anatase TiO2(101) without adsorbates, etch step Cl2(g) → Cl (on 1 O) + Cl (on 1 Ti) (Cl2 breaking its Cl-Cl bond), 1.16 nm² cell
functional: transition-state theory on HSE06-D3(BJ)//r2SCAN+rVV10
remark: not checked against measurements
base-10 logarithm of the forward rate per unoccupied site in s⁻¹, from the gas at 1 Torr, 25 °C: -5.5
base-10 logarithm of the forward rate per unoccupied site in s⁻¹, from the gas at 1 Torr, 250 °C: -2.2
base-10 logarithm of the forward rate per unoccupied site in s⁻¹, from the gas at 1 Torr, 600 °C: -0.2
log10 k (k in s⁻¹) at 25 °C, starting from the adsorbed state: -3.0
log10 k (k in s⁻¹) at 250 °C, starting from the adsorbed state: 3.4
log10 k (k in s⁻¹) at 600 °C, starting from the adsorbed state: 6.8

m-HfO2, (V(O) + Mg(Hf)) complex, charge 0, on the O site with 3 Hf at 2.04 to 2.14 Å, atom: Hf with 6 O at 2.02 to 2.15 Å, 2.3 Å from the defect
functional: r2SCAN ΔSCF
remark: such values missed their lab check, which had only other elements; the frozen core may make Hf's shifts 10 to 20% too large
Hf 4f core-level shift (CLS) referenced to the ideal bulk crystal: 0.25 eV
initial-state term of ΔE_B(Hf 4f) (defective minus perfect crystal): 0.23 eV
final-state term of the Hf 4f CLS (referenced to the defect-free bulk): 0.02 eV

gas-phase oxidative addition Pt(CH3)2(cod) + SiH4 → PtH(SiH3)(CH3)2(cod), cod: 1,5-cyclooctadiene
functional: transition-state theory with Eckart tunneling on PBE0-D3(BJ)//ωB97X-D3(BJ)
remark: the same calculation in ωB97M-V missed its lab check on rates; may be far slower at low pressure
log10 of the high-pressure-limit rate constant (cm³ molecule⁻¹ s⁻¹) at 100 °C: -22.0
log10 of the high-pressure-limit rate constant (cm³ molecule⁻¹ s⁻¹) at 200 °C: -20.3
log10 of the high-pressure-limit rate constant (cm³ molecule⁻¹ s⁻¹) at 300 °C: -19.1
log10 of the high-pressure-limit rate constant (cm³ molecule⁻¹ s⁻¹) at 400 °C: -18.3

Cl2(ads) on clean Rh(111), coverage 1.01 per nm², reacted: split into 2 × Cl (on Rh), 1 Cl-Cl bond opened
functional: r2SCAN+rVV10
shortest bond length between an Cl atom of the adsorbate and an Rh atom of the surface: 2.41 Å

amorphous indium zinc oxide with an atomic In:Zn ratio of 2:1, H atom (neighbours Zn at 1.80 Å (which has 4 O), In at 2.29 Å (5 O), In at 2.41 Å (4 O); nearest O at 2.33 and 2.47 Å) with the most spin in its sphere at an O vacancy holding two H (charge +1; as two H on metals; the missing O was bonded to 3 In and 1 Zn; nearest metals In at 2.2 Å, In at 2.2 Å, In at 2.5 Å, Zn at 2.6 Å and In at 3.3 Å)
functional: r²SCAN
remark: a learned potential made the glass; the structure isn't a minimum in HSE06; this form is never the stable one in HSE06
s-orbital spin population in the atom's PAW sphere: 0.206 electrons

ZnGaInO4 [P2/m], N(i), with its cations ordered, net spin 1 μB at charge +2 and 2 μB at charge +1, in a metastable form at charge +2
functional: HISS
remark: one charge is never the lowest (negative U); such values missed their lab check
free-to-bound emission linewidth at 0 K (electron capture in charge state +2): 0.38 eV

tetragonal (P42/nmc) HfO2:Al with Al at a cation-site fraction of 6.25% and compensating V_O at an O-site fraction of 1.56%, clamped to the polar phase's (111) plane at +3% biaxial strain, in its own lowest orientation, one quasi-random Hf30Al2O63 cell
functional: HSE06 on r2SCAN+rVV10 geometries
remark: the same calculation in r2SCAN+rVV10 missed its lab check; the tetragonal cell is distorted, and is tetragonal only on average
E_rel (reference: monoclinic film): 30.9 meV per formula unit

Hf–O bond cleavage in Hf(OH)3-OHf(OH)3 (a cluster model of HfO2) by HF2⁻ in aqueous solution, 3 further explicit waters, etchant at 1 mol/L, an alternative to the lowest path found, a path on which the metal first binds the new group
functional: LC-ωPBE-D3(BJ)/SMD//B3LYP-D4
remark: this method missed its lab check; the metal has fewer neighbors than in many solids, so may react far more easily than its film; the metal may hold too few waters; ωB97M-V's barriers on metals are below measured ones; forms with a further bridge, which can be much lower, were left out
activation free energy at 25 °C (largest rise from the reactants or any earlier minimum): 51.2 kJ/mol

Si3N4 on the polar faces of GaN, N atom (bonded to 3 Si at 1.72 to 1.79 Å; 5.7 Å into the amorphous Si3N4 from the interface at the Ga face (0001) of GaN) in a stack
functional: r2SCAN ΔSCF on HSE06 geometries
remark: atoms' shifts narrowly missed their lab check; one small model of the interface; includes this model's interface dipole
core-level shift (CLS) of N 1s from its mean binding energy at interior sites of the GaN: 0.36 eV

YAl3 [P63/mmc], complex of one Y atom on an Al site and one Al vacancy
functional: PBEsol + transition-state theory with r2SCAN vibrations
remark: the same calculation in r2SCAN missed its lab check on diffusion in compounds
lg D of the defect itself, ⊥ c, 300 °C, D in cm² s⁻¹: -21.1

tBuNH2 adsorbed on Si0.5Ge0.5(100)-(2×1), with one H on each dimer atom, coverage 0.82 per nm², intact
functional: ωB97M-V//r2SCAN+rVV10
remark: not checked against measurements; one random arrangement of the alloy
adsorption energy E_ads (negative = exothermic): -0.42 eV

CF2 adsorbed on the clean AlN(10-10) surface, coverage 1.08 per nm², reacted: split into CF (on Al and N) and F (on Al), 1 C-F bond opened
functional: ωB97M-V//r2SCAN+rVV10
remark: not checked against measurements; other products may be lower
reactive adsorption energy E_ads vs. gas-phase adsorbate (more negative = stronger binding): -4.90 eV